crystal	space group	system	experiment	functional	calculated widest gap near the Fermi level [eV]	calculated gap between filled and empty levels [eV]	largest spin moment on one atom [μB]
mercuric bromide (HgBr₂)	P-3m1, trigonal	neutral Cu interstitial, 27-site supercell	undoped HgBr2 (Cmc21): band gap = 3.6 eV	HSE06+D3(BJ)	1.488	0.284	0.313